DFT results

Crystal; Case; Method; Remark; Highest filled level relative to the vacuum (on the atom's side) [eV]; Lowest empty level relative to the vacuum (on the atom's side) [eV]
one Mo atom on an ideal, vacancy-free GaSe ML membrane (freestanding); adatom at its adsorption site, supercell with 64 sheet atoms; r2SCAN+rVV10; -; -4.29; -3.47
one Mo atom on unsupported 1H-MoS2 monolayer at 6% biaxial tensile strain with a closest pair of S vacancies split between the two faces; adatom at its adsorption site, supercell with 79 sheet atoms; r2SCAN+rVV10; the spin state depends on the k-mesh; -5.51; -5.28
lone copper atom on a free-standing one-layer h-BN membrane with a 21.8° pentagon/heptagon tilt grain boundary of the N-N bonded type; deposited from above, final relaxed position, 96 atoms in the periodic sheet; r2SCAN+rVV10; the cell has a second, opposite boundary; -4.16; -2.60
one K atom on suspended single-layer 1H-MoS2 with two adjacent S2 double vacancies, each an empty column; adatom at its adsorption site, supercell with 77 sheet atoms; r2SCAN+rVV10; -; -4.87; -4.27
one Na atom on a free-standing octahedral (1T) SnS2 monolayer missing one S atom from its upper face; deposited from above, final relaxed position, 47 atoms in the periodic sheet; HSE06+rVV10 on r2SCAN+rVV10 geometries; -; -5.15; -4.51
one Ni atom on suspended single-layer 1H-WS2 with two adjacent S2 double vacancies, each an empty column; adatom at its adsorption site, supercell with 77 sheet atoms; r2SCAN+rVV10; -; -5.62; -4.79
one Cr atom on free-standing monolayer 1H-WS2 with a vacancy of one W and three of its S neighbours (cut from the upper face); where it lands from above, in a periodic sheet of 77 atoms; HSE06+rVV10 on r2SCAN+rVV10 geometries; -; -5.91; -5.28
Sc single atom on pristine 1H-phase WSe2 monolayer, free-standing; adatom at its adsorption site, supercell with 81 sheet atoms; HSE06+rVV10 on r2SCAN+rVV10 geometries; -; -3.79; -3.28